- AlInS3 quintuple layer of α-In2Se3 type (S-In-S-Al-S from the top), the polar form is the one with its fourfold metal below, uniform polarization reversal at fixed lattice, starting with the fourfold metal below and sixfold above, s is the path length over all atoms: r2SCAN+rVV10 (remark: not checked against measurements) height of the central anion above the average metal height at s = 4.45 Å -0.46 Å